We ran LAK on r2SCAN geometries on 3C-SiC:P (F-43m, [P] = 1.8×10²¹ cm⁻³, 3.7% of Si sites) (neutral dopants in a periodic supercell, undoped r2SCAN lattice parameters, without SOC) (remark: the same calculation in HSE06 missed its lab check) and found that its optical mass m_opt of the unperturbed host bands filled to the same electron concentration is 0.388 m_0 and its unscreened plasma energy of the undoped host in the rigid-band approximation at the same electron concentration is 2.52 eV.
We ran TASK on r2SCAN+rVV10 geometries on 2H-WSe2 (P63/mmc) with Nb on 12.5% of the W sites (2.0×10²¹ cm⁻³) (bulk layered crystal, periodic array of neutral dopants, at the undoped r2SCAN+rVV10 lattice, no spin-orbit coupling) (remark: the same calculation in HSE06 missed its lab check; the sampled k-points may miss some valleys) and found that its hole optical effective mass (undoped host, same hole concentration, jellium background) is 0.873 m_0 and its unscreened plasma energy of the pristine host with as many holes and a uniform compensating background charge is 1.78 eV.
We ran r2SCAN on r2SCAN+rVV10 geometries on hexagonal WSe2 (2H, P63/mmc) with 6.25% P occupancy of the Se site (2.0×10²¹ P atoms/cm³) (non-SOC calculation, bulk layered phase, ordered array of charge-neutral dopants, undoped lattice constants from r2SCAN+rVV10) (remark: the same calculation in HSE06 missed its lab check) and found that its optical effective mass m*_opt (undoped host, rigid bands, same hole concentration) is 0.904 m_0 and its ħω_p (unscreened, undoped host in the RBA, equal hole density) is 1.75 eV.
When SiGe (F-43m) with P on 3.12% of the Si sites (7.3×10²⁰ cm⁻³) (ordered alloy, periodic array of neutral dopants, at the undoped r2SCAN lattice, no spin-orbit coupling) is calculated with LAK on r2SCAN geometries (remark: the same calculation in HSE06 missed its lab check), the optical mass m_opt of the unperturbed host bands filled to the same electron concentration is 0.376 m_0 and the unscreened plasma energy of the undoped host in the rigid-band approximation at the same electron concentration is 1.64 eV.
We ran r2SCAN on r2SCAN+rVV10 geometries on hexagonal WS2 (2H, P63/mmc) with 6.25% Br occupancy of the S site (2.3×10²¹ Br atoms/cm³) (non-SOC calculation, bulk layered phase, ordered array of charge-neutral dopants, undoped lattice constants from r2SCAN+rVV10) (remark: the same calculation in HSE06 missed its lab check) and found that its optical mass m_opt of the unperturbed host bands filled to the same electron concentration is 0.644 m_0 and its unscreened plasma energy of the undoped host in the rigid-band approximation at the same electron concentration is 2.22 eV.
We ran TASK on r2SCAN geometries on Si3Ge (P-4m2) with a substitutional Bi concentration of 7.5×10²⁰/cm³ (2.08% of Si lattice sites) (ordered alloy, periodic array of neutral dopants, site beside 2 Si and 2 Ge, at the undoped r2SCAN lattice, site symmetry mm2, no spin-orbit coupling) (remark: the same calculation in HSE06 missed its lab check; another form is close in energy, and other methods may prefer it; the sampled k-points may miss some valleys) and found that its conductivity effective mass of the undoped host with an equal electron concentration in jellium is 0.432 m_0 and its bare plasma energy of the jellium-doped host at the same electron density is 1.55 eV.
We ran r²SCAN on 3C-SiC:Bi (F-43m, [Bi] = 1.8×10²¹ cm⁻³, 3.7% of Si sites) (neutral dopants in a periodic supercell, undoped r2SCAN lattice parameters, without SOC) (remark: the same calculation in HSE06 missed its lab check) and found that its optical mass m_opt of the unperturbed host bands filled to the same electron concentration is 0.381 m_0 and its unscreened plasma energy of the undoped host in the rigid-band approximation at the same electron concentration is 2.55 eV.
When Si3Ge (P-4m2) with P on 2.08% of the Si sites (7.5×10²⁰ cm⁻³) (ordered alloy, periodic array of neutral dopants, site beside 4 Si, at the undoped r2SCAN lattice, site symmetry -42m, no spin-orbit coupling) is calculated with HSE06 on r2SCAN geometries (remark: this method missed its lab check; another form is close in energy, and other methods may prefer it; the sampled k-points may miss some valleys), the conductivity effective mass of the undoped host with an equal electron concentration in jellium is 0.428 m_0 and the bare plasma energy of the jellium-doped host at the same electron density is 1.56 eV.
We ran LAK on r2SCAN geometries on Si3Ge (P-4m2) doped with 2.5×10²⁰ cm⁻³ phosphorus (2.08% of the Ge sites) (periodically doped ordered alloy, neutral impurities, r2SCAN cell parameters from before doping, excluding SOC) (remark: the same calculation in HSE06 missed its lab check; the sampled k-points may miss some valleys) and found that its conductivity effective mass of the undoped host with an equal electron concentration in jellium is 0.450 m_0 and its bare plasma energy of the jellium-doped host at the same electron density is 0.877 eV.
We ran r2SCAN on r2SCAN+rVV10 geometries on 2H-phase WS2 (P63/mmc) with 1% P-for-S substitution (dopant concentration 3.7×10²⁰ cm⁻³) (non-SOC calculation, bulk layered phase, ordered array of charge-neutral dopants, undoped lattice constants from r2SCAN+rVV10) (remark: the same calculation in HSE06 missed its lab check) and found that its optical effective mass m*_opt (undoped host, rigid bands, same hole concentration) is 0.712 m_0 and its ħω_p (unscreened, undoped host in the RBA, equal hole density) is 0.844 eV.
We ran TASK on r2SCAN geometries on 4H-SiC (P63mc) with B on 2.78% of the Si sites (1.3×10²¹ cm⁻³) (periodic array of neutral dopants, site beside 4 C (hexagonal), at the undoped r2SCAN lattice, site symmetry 3m, no spin-orbit coupling) (remark: the same calculation in HSE06 missed its lab check; another form is close in energy, and other methods may prefer it) and found that its optical effective mass m*_opt (undoped host, rigid bands, same hole concentration) is 1.01 m_0 and its ħω_p (unscreened, undoped host in the RBA, equal hole density) is 1.35 eV.
When 3C-SiC (F-43m) with P on 3.7% of the C sites (1.8×10²¹ cm⁻³) (periodic array of neutral dopants, at the undoped r2SCAN lattice, no spin-orbit coupling) is calculated with r²SCAN (remark: the same calculation in HSE06 missed its lab check), the optical mass m_opt of the unperturbed host bands filled to the same electron concentration is 0.381 m_0 and the unscreened plasma energy of the undoped host in the rigid-band approximation at the same electron concentration is 2.55 eV.
We ran HSE06 on r2SCAN geometries on Si-site-doped SiGe (F-43m) with 7.3×10²⁰ Ga atoms per cm³ (3.12% of that sublattice) (periodically doped ordered alloy, neutral impurities, r2SCAN cell parameters from before doping, excluding SOC) (remark: this method missed its lab check) and found that its optical effective mass m*_opt (undoped host, rigid bands, same hole concentration) is 0.323 m_0 and its ħω_p (unscreened, undoped host in the RBA, equal hole density) is 1.77 eV.
When 3C-SiC (F-43m) with B on 6.25% of the Si sites (3.0×10²¹ cm⁻³) (periodic array of neutral dopants, at the undoped r2SCAN lattice, no spin-orbit coupling) is calculated with TASK on r2SCAN geometries (remark: the same calculation in HSE06 missed its lab check), the optical effective mass m*_opt (undoped host, rigid bands, same hole concentration) is 0.698 m_0 and the ħω_p (unscreened, undoped host in the RBA, equal hole density) is 2.44 eV.
We ran LAK on r2SCAN geometries on Si-site-doped SiGe (F-43m) with 7.3×10²⁰ In atoms per cm³ (3.12% of that sublattice) (periodically doped ordered alloy, neutral impurities, r2SCAN cell parameters from before doping, excluding SOC) (remark: the same calculation in HSE06 missed its lab check) and found that its optical effective mass m*_opt (undoped host, rigid bands, same hole concentration) is 0.334 m_0 and its ħω_p (unscreened, undoped host in the RBA, equal hole density) is 1.74 eV.
We ran LAK on r2SCAN+rVV10 geometries on 2H-phase MoSe2 (P63/mmc) with 1.56% Br-for-Se substitution (dopant concentration 5.0×10²⁰ cm⁻³) (non-SOC calculation, bulk layered phase, ordered array of charge-neutral dopants, undoped lattice constants from r2SCAN+rVV10) (remark: the same calculation in HSE06 missed its lab check) and found that its optical mass m_opt of the unperturbed host bands filled to the same electron concentration is 0.668 m_0 and its unscreened plasma energy of the undoped host in the rigid-band approximation at the same electron concentration is 1.02 eV.
We ran TASK on r2SCAN+rVV10 geometries on 2H-WS2 (P63/mmc) substitutionally doped with vanadium to 7.7×10²⁰ cm⁻³ (4.17% of the tungsten sites) (non-SOC calculation, bulk layered phase, ordered array of charge-neutral dopants, undoped lattice constants from r2SCAN+rVV10) (remark: the same calculation in HSE06 missed its lab check) and found that its optical effective mass m*_opt (undoped host, rigid bands, same hole concentration) is 0.760 m_0 and its ħω_p (unscreened, undoped host in the RBA, equal hole density) is 1.18 eV.
We ran HSE06 on r2SCAN geometries on heavily aluminum-doped 3C-SiC (F-43m) with 1.56% silicon-site substitution (7.6×10²⁰ cm⁻³) (neutral dopants in a periodic supercell, undoped r2SCAN lattice parameters, without SOC) (remark: this method missed its lab check) and found that its optical effective mass m*_opt (undoped host, rigid bands, same hole concentration) is 0.665 m_0 and its ħω_p (unscreened, undoped host in the RBA, equal hole density) is 1.25 eV.
We ran LAK on r2SCAN geometries on Si3Ge (P-4m2) with a substitutional As concentration of 3.8×10²⁰/cm³ (3.12% of Ge lattice sites) (periodically doped ordered alloy, neutral impurities, r2SCAN cell parameters from before doping, excluding SOC) (remark: the same calculation in HSE06 missed its lab check; the sampled k-points may miss some valleys) and found that its conductivity effective mass of the undoped host with an equal electron concentration in jellium is 0.440 m_0 and its bare plasma energy of the jellium-doped host at the same electron density is 1.09 eV.
We ran r²SCAN on the F-43m phase of SiGe with Sb-for-Si substitution at 6.25% of the Si positions (doping level 1.5×10²¹ cm⁻³) (periodically doped ordered alloy, neutral impurities, r2SCAN cell parameters from before doping, excluding SOC) (remark: the same calculation in HSE06 missed its lab check; the sampled k-points may miss some valleys) and found that its conductivity effective mass of the undoped host with an equal electron concentration in jellium is 0.392 m_0 and its bare plasma energy of the jellium-doped host at the same electron density is 2.27 eV.
When 3C-SiC:Bi (F-43m, [Bi] = 3.0×10²¹ cm⁻³, 6.25% of Si sites) (neutral dopants in a periodic supercell, undoped r2SCAN lattice parameters, without SOC) is calculated with HSE06 on r2SCAN geometries (remark: this method missed its lab check), the optical mass m_opt of the unperturbed host bands filled to the same electron concentration is 0.402 m_0 and the unscreened plasma energy of the undoped host in the rigid-band approximation at the same electron concentration is 3.22 eV.
When hexagonal MoS2 (2H, P63/mmc) with 12.5% Re occupancy of the Mo site (2.3×10²¹ Re atoms/cm³) (non-SOC calculation, bulk layered phase, ordered array of charge-neutral dopants, undoped lattice constants from r2SCAN+rVV10) is calculated with LAK on r2SCAN+rVV10 geometries (remark: the same calculation in HSE06 missed its lab check), the optical mass m_opt of the unperturbed host bands filled to the same electron concentration is 0.841 m_0 and the unscreened plasma energy of the undoped host in the rigid-band approximation at the same electron concentration is 1.94 eV.
When Ga-substituted Si (Fd-3m, dopant site fraction 3.12%, dopant density 1.5×10²¹ cm⁻³) (neutral dopants in a periodic supercell, undoped r2SCAN lattice parameters, without SOC) is calculated with r²SCAN (remark: the same calculation in HSE06 missed its lab check), the optical effective mass m*_opt (undoped host, rigid bands, same hole concentration) is 0.393 m_0 and the ħω_p (unscreened, undoped host in the RBA, equal hole density) is 2.33 eV.
When 2H-phase MoSe2 (P63/mmc) with 1.56% P-for-Se substitution (dopant concentration 5.0×10²⁰ cm⁻³) (non-SOC calculation, bulk layered phase, ordered array of charge-neutral dopants, undoped lattice constants from r2SCAN+rVV10) is calculated with LAK on r2SCAN+rVV10 geometries (remark: the same calculation in HSE06 missed its lab check; the sampled k-points may miss some valleys), the hole optical effective mass (undoped host, same hole concentration, jellium background) is 0.988 m_0 and the unscreened plasma energy of the pristine host with as many holes and a uniform compensating background charge is 0.839 eV.